HSE06 with spin-orbit coupling where it matters, over all directions predicts that GaAl2Si4As3 in R3m, rhombohedral has an electron effective mass m* of 0.36 m₀.
r2SCAN gives a (112)-oriented Ta5VRe4 surface in P4/mmm, tetragonal a surface energy σ of 3.43 J/m2.
r2SCAN predicts that Y2WN4 in Pnma has a volumetric mass density of 6.42 g/cm^3, a ΔE vs. competing phases of -71 meV atom⁻¹ and an E_coh of 6.55 eV per atom.
r2SCAN gives HfBi in Cmcm, orthorhombic an E_f of -0.25 eV per atom.
Boltzmann equation in the hybrid HSE06 gives CsScBr4 in P2_1/c, monoclinic (temperature: 300) a mean relative phonon linewidth at 300 K (BTE, HSE06) of 10.09 %.
r2SCAN gives MgZr2N3 in P-3m1, trigonal an electron-phonon resistivity at 300 K of 64.8 uOhm cm.
r2SCAN+rVV10 predicts that Cs2CdSnTe4 in I-42m, tetragonal has a cell volume per atom of 38.8 A^3/atom.
r2SCAN predicts that L12 CrNi3 has an E_f of 0.02 eV per atom.
r2SCAN predicts that a (331)-oriented Ti3W surface in Fm-3m, cubic has a surface energy σ of 2.19 J/m2.
r2SCAN+rVV10 predicts that Ca2Ge3F15 in P1, triclinic has a net spin moment of 0.00 Bohr magnetons per atom.
r2SCAN+rVV10 predicts that DySb3Se6 in P2_1/m, monoclinic has a ΔE vs. competing phases of 20 meV atom⁻¹.
r2SCAN predicts that Y2CoIrH12 in R-3m, rhombohedral has a net spin moment of 0.00 Bohr magnetons per atom.
r2SCAN predicts that Pa2Ru4ZnSn in P4/mmm, tetragonal has a bulk modulus B of 187 GPa.
HSE06 predicts that HgZnTe2 in R3m has a calculated energy gap of 0.77 eV.
Boltzmann transport with scattering in proportion to the density of states (r2SCAN's bands fitted to HSE06's, with spin-orbit coupling) gives NaCuO in Cmme, orthorhombic (temperature: 600, bands: hse06, doping: 21) a S (n-type, 10²¹ cm⁻³, 600 K, 1/τ ∝ DOS) of -37 μV K⁻¹ and a Seebeck coefficient α with DOS-proportional scattering at a p-type doping level of 10²¹ cm⁻³ and 600 K of 53 μV K⁻¹.
LDA predicts that V2Cr2SiB6 in Cmmm, orthorhombic has a spin-fluctuation contribution μ_s to the electron-electron repulsion of 0.27.
r2SCAN gives ReB in P6_3/mmc, hexagonal a cell volume per atom of 10.5 A^3/atom.
PBEsol predicts that a (331)-oriented Y2RhAg surface in Fm-3m, cubic has a work function of 3.27 eV.
r2SCANh predicts that Zn2I3Cl3 in C2, monoclinic has a cell volume per atom of 34.7 A^3/atom.
r2SCAN gives Hf6Sn2O in Fm-3m, cubic a volumetric mass density of 12.62 g/cm^3, a ΔE vs. competing phases of 170 meV atom⁻¹, an E_coh of 6.02 eV per atom and a DOS at E_F of 1.04 per eV per atom.
r2SCAN+rVV10 predicts that SiS2F12 in R-3 has a cell volume per atom of 13.7 A^3/atom.
Boltzmann equation in r2SCAN gives Co3InSnS2 in R-3m, rhombohedral a wave-like tunneling fraction of the lattice thermal conductivity at 300 K from the Boltzmann transport equation with r2SCAN of 2.61 %, a lattice thermal conductivity anisotropy ratio κ_max/κ_min at 300 K (BTE, r2SCAN) of 1.71, a lowest directional κ_L at 300 K (r2SCAN, phonon BTE) of 3.85 W/m·K, a mean fractional phonon linewidth at T = 300 K from r²SCAN Boltzmann transport calculations of 1.53 % and a BTE-calculated mean phonon thermal conductivity κ_ph at 300 K using the r²SCAN functional of 5.68 W/m·K.
r2SCAN gives Na3Fe2CoAs3 in Pmmn a cell volume per atom of 18.6 A^3/atom.
r2SCAN gives ThAgPO in P4/nmm, tetragonal a modulus of rigidity (G) of 66 GPa and a Young modulus of 168 GPa.
r2SCAN gives Co2O3 in Pbcn, orthorhombic an E_f of -1.28 eV per atom.
r2SCAN gives Cu5Be2Si2BS10 in I-4, tetragonal a bulk modulus B of 98 GPa.
r2SCAN gives Hf4Co4SnSb3 in P-43m, cubic an E_f of -0.60 eV per atom.
Boltzmann equation in r2SCAN predicts that Ag4Hf3S8 in P213 (temperature: 300) has a mean fractional phonon linewidth ⟨Γ/ω⟩ at T = 300 K from r²SCAN of 14.9 %.
PBEsol gives Mg2TaN3 in Cmc2_1, orthorhombic a modulus of rigidity (G) of 48 GPa and a Young modulus of 128 GPa.
a learned potential, quasi-harmonic to first order, on a structure that the potential relaxed and DFT didn't gives SmBi3Cr4O12 in Pm, monoclinic a direction-averaged linear CTE at 300 K (MLIP) of 8.0 ppm/°C, a mean linear thermal expansion coefficient from 300 to 1000 K predicted by a machine-learning potential of 9.3 ppm/°C, a Grüneisen γ (300 K, ML potential) of 1.59 and a MLIP-predicted isochoric thermal pressure coefficient at 300 K of 4.57 MPa/K.
r2SCAN, from the Fermi surface gives Y2ScS3 in P63/mmc a ⟨ħω_p⟩ of 4.06 eV.
HSE06 gives Sm3BiO3 in P4_2/mnm, tetragonal (remark: 4f levels left out) a calculated direct band gap of 0.84 eV.